{"formula": "2H-tin(IV) sulfide", "sg": "P-3m1, No. 164", "case": "2D sheet, 2 layers thick", "xc": "r²SCAN+D3(BJ)", "ionization energy [eV]": 7.03, "experimental value": "SnS2 (P-3m1): ionisation energy = 6.44 eV (single crystal, 300 K, slight surface contamination, possible band bending, XPS)"}
{"formula": "chalcopyrite cadmium germanium arsenide", "sg": "I-42d, No. 122", "xc": "SevenNet-l3i5 (machine-learned potential)", "volume [Å³/atom]": 26.4}
{"formula": "In3Ga2Al3PN7", "sg": "Cm", "xc": "PBEsol", "density [g/cm³]": 5.353, "mean distance to the nearest neighbour [Å]": 1.977, "lattice constant a [Å]": 22.20, "lattice constant b [Å]": 3.347, "lattice constant c [Å]": 5.803, "β of the conventional cell [°]": 93.31}
{"formula": "Zn2PI", "sg": "R3m, No. 160", "case": "2D sheet, number of layers: 1", "xc": "PBE+D3(BJ)", "remark": "doubtful", "electron affinity [eV]": 2.76}
{"formula": "Li-Al compound Li5Al4", "sg": "C2/m, No. 12", "xc": "PBE", "density of states within about 0.4 eV of the Fermi level [states/eV per atom]": 0.160}
{"formula": "arsenic nitride", "case": "2D sheet", "xc": "PBE", "ionization energy [eV]": 5.09}
{"formula": "iron", "sg": "Fm-3m, No. 225", "case": "(001) slab, 13.6 Å thick film", "xc": "PBE", "remark": "doubtful", "density of states within about 0.2 eV of the Fermi level [states/eV per atom]": 1.903}
{"formula": "rock-salt hafnium monocarbide", "case": "(001) slab, 20.9 Å thick film", "xc": "PBEsol", "remark": "doubtful: it includes the strain energy of another functional's geometry", "surface energy [J/m2]": 1.98, "experimental value": "HfC (phase not stated): mean surface energy = 2.13 J/m² (1723 K, multiphase equilibrium)"}